formula  symmetry  method  theoretical band gap [eV]
Y2MnSi2 (yttrium manganese silicide)  Ibam, orthorhombic  r2SCAN meta-GGA  0.00
ZnCu2B2S5  P1, triclinic  HSE06 hybrid DFT  2.81